DFT results

reaction Al(CH₃)₂Cl* + RuF₅* → Al(CH₃)₂ClF* + RuF₄* on the Al/Ru-terminated RuAl(110) surface / r2SCAN+rVV10//rev-vdW-DF2 (remark: the same calculation in rev-vdW-DF2 missed its lab check; the path may rise further; only an estimate, as no saddle converged; the slab's lower magnetic state isn't used; further bonds break past the saddle) / activation barrier from the separately adsorbed reactants 0.18 eV
Hf₂Si₂O₅N₂ (amorphous), reaction Si-O + H2 → Si-H + H-O of one molecule with one Si-O bond, at one representative 1.66 Å bond, attacked Si coordinated to 2 O and 2 N, leaving O coordinated to 1 Si and 2 Hf at 92° and 97° to that bond / rev-vdW-DF2 on r2SCAN+rVV10 geometries (remark: barely checked against measurements; a learned potential made the glass; other bonds change too; probably about 0.2 eV too low, to judge by coupled cluster on molecules; the search is unsure in glasses with a metal; the highest of 2 saddles) / transition-state energy (relative to the free gas and the empty glass) 3.05 eV / activation barrier (from the molecule's lowest state beside the bond) 2.14 eV
Si₃N₄/Al₀.₂₅Ga₀.₇₅N (polar faces), Ga atom (bonded to 3 N at 2.01 to 2.03 Å; 1.8 Å from the defect's centre; 5.8 Å into the Al0.25Ga0.75N from the interface at the metal face (0001) of Al0.25Ga0.75N) at an N vacancy (charge 0; spin moment 1 μB; 5.8 Å into the Al0.25Ga0.75N from the interface at the N face (000-1) of Al0.25Ga0.75N) in a stack / r2SCAN ΔSCF on HSE06 geometries (remark: atoms' shifts narrowly missed their lab check; one small model of the interface; the mean of any spin-split line) / core-level Ga 2p binding-energy shift (relative to the same atom without the defect) -0.76 eV
an O vacancy near the interface of orthorhombic HfO2(100) on amorphous SiO2, 1.8 Å into the orthorhombic HfO2 from interface 1, at a site bonded to 3 Hf / r2SCAN (remark: one site in one model; one charge is only metastable; the defect moves or rebonds away from this site; the same calculation in HSE06 missed its lab check) / transition level above valence band of orthorhombic HfO2 (+2/+1) 5.18 eV
fluorinated monoclinic HfO2(-111), with 18.3 F per nm², after adding 3.1 HF per nm², one impact of a neutral 25 eV Ar atom, 0° incidence, line of flight 1.60 Å from F located 2.5 Å under the top and 0.76 Å from F located 3.6 Å under the top, surface temperature 0 K, depths relative to the host's highest atom, below positive / r2SCAN molecular dynamics (remark: the total energy wasn't well conserved; one trajectory, not a mean) / kinetic energy of the projectile (at 1.2 fs) 25.02 eV / kinetic energy of the projectile (at 7.1 fs) 25.00 eV / kinetic energy of the projectile (at 13 fs) 24.89 eV / kinetic energy of the projectile (at 18.9 fs) 24.75 eV / kinetic energy of the projectile (at 24.9 fs) 24.70 eV / kinetic energy of the projectile (at 30.8 fs) 24.39 eV
sublimation Mg2(C8H11N2)2(tBu)2(s) → Mg2(C8H11N2)2(tBu)2(g) (C8H11N2 has SMILES CC(C)N=Cc1ccc[n-]1), molecular crystal, space group P1̄, Z = 1 in the primitive cell / r2SCAN-D4//rev-vdW-DF2 (remark: the same calculation in rev-vdW-DF2 missed its lab check on differences between like compounds) / static sublimation energy (no vibrations) 152.7 kJ/mol / sublimation enthalpy at 298 K 148.2 kJ/mol / D4 dispersion part of the static sublimation energy 94.3 kJ/mol
α-GeSe (space group Pnma), interstitial Au / HSE06 (remark: this charge state isn't settled) / distance from the Au atom to its nearest neighbour, Ge (charge +1) 2.40 Å / distance from the Au atom to its nearest neighbour, Ge (charge 0) 2.41 Å / distance from the Au atom to its nearest neighbour, Se (charge -1) 2.48 Å
InP (space group F-43m), recoiling P atom, bonded to 4 In, 144-atom cell at 0 K, kicked along [-0.08 -1 -0.75], 33° from pointing at a bonded neighbour, on a line that passes 0.7 Å from the P atom 4.1 Å ahead, one trajectory after a recoil of 15.7 eV / r2SCAN (remark: not checked against measurements) / potential energy over the perfect crystal's (at the trajectory's highest frame) 12.85 eV
C occupying an interstitial site under the Ni-terminated (100) surface of delta-Ni₂Si, axes b < a < c, 1.9 C atoms/nm², most stable site 2.15 to 4.3 Å deep / BEEF-vdW on rescaled rev-vdW-DF2 geometries (remark: the same calculation in rev-vdW-DF2 missed its lab check on pure metals; the clean slab may be magnetic) / absorption energy (C taken from gaseous CH4 minus 2 H2, negative if exothermic) 3.85 eV
4H-SiC (space group P6₃mc), substitutional Be impurity at the C site (Be_C), 4H polytype, charge +3, spin 1/2, on the quasi-cubic site of C, about C1 symmetry, nucleus: Si with 3 C at 1.82 to 1.89 Å and 1 Be at 2.24 Å, 3.4 Å from the atom with the most spin / PBEsol on HSE06 geometries (remark: the isotropic part lacks core polarization) / isotropic ²⁹Si hyperfine coupling a -102 MHz / axial ²⁹Si hyperfine coupling b (A∥ = a + 2b) -22.8 MHz
amorphous GaZnO_x (Ga/Zn = 1/1), O atom (bonded to 2 Ga and 1 Zn at 1.82 to 2.04 Å), defect-free quenched configuration #7 / HSE06 on r2SCAN geometries (remark: such values missed their lab check; a learned potential made the glass; the sign means little, as η is near 1) / quadrupole coupling C_Q of ¹⁷O 5.84 MHz
rhombohedral (R3m) InGaZnO₄ in which 4% of the Ga is replaced by W ([W] = 4.9×10²⁰ cm⁻³), separate Ga and Zn layers, neutral dopants (periodic supercell), pristine r2SCAN lattice, site symmetry 3m, spin-orbit coupling excluded / LAK on r2SCAN geometries (remark: not checked against measurements; another form is close in energy, and other methods may prefer it) / mean energy of the second-lowest majority-spin W d level in the conduction band (above the valence band edge) 3.73 eV / bottom of the second-lowest majority-spin W d level in the conduction band (above the valence band edge) 3.63 eV / top of the second-lowest majority-spin W d level in the conduction band (above the valence band edge) 3.86 eV / filling of the second-lowest majority-spin W d level in the conduction band 0.0 % / share on W of the second-lowest majority-spin W d level in the conduction band 57 %